Calculated properties

r²SCAN predicts that Al1 Ga1 Si1 Y1 (space group Cmcm, No. 63) has a ρ of 4.70 g/cm3, a decomposition energy (negative if stable) of 74 meV per atom, a cohesive energy of 4.28 eV atom⁻¹ and a DOS at the Fermi level of 0.41 per eV per atom.

r2SCAN+rVV10 gives ordered CaSn$_{0.5}$Si$_{0.5}$O$_2$I (space group P-1, No. 2) a ρ of 4.20 g/cm3, a decomposition energy (negative if stable) of 31 meV per atom and a cohesive energy of 5.19 eV atom⁻¹.

r²SCAN predicts that Al3 As7 O18 (space group P-43n, No. 218) has a ρ of 3.63 g/cm3, a decomposition energy (negative if stable) of 21 meV per atom and a cohesive energy of 4.76 eV atom⁻¹.

r2SCAN+rVV10 predicts that InSe3 (space group P1) has a ρ of 5.04 g/cm3, a decomposition energy (negative if stable) of 62 meV per atom and a cohesive energy of 3.03 eV atom⁻¹.

r²SCAN predicts that Al6 La4 O24 Si1 Sr4 W1 (space group R3, No. 146) has a ρ of 6.29 g/cm3, a decomposition energy (negative if stable) of 52 meV per atom and a cohesive energy of 6.48 eV atom⁻¹.

PBEsol predicts that Cu1 Mg1 Sn1 (space group F-43m, No. 216) has a ρ of 5.89 g/cm3 and a DOS at the Fermi level of 0.33 per eV per atom.

r2SCAN+U gives Cu3 Ge1 O4 (space group C2/m, No. 12) a ρ of 6.06 g/cm3 and a decomposition energy (negative if stable) of -10 meV per atom.

r²SCAN predicts that NaLuO2 (space group R-3m) has a ρ of 7.31 g/cm3 and a cohesive energy of 5.83 eV atom⁻¹.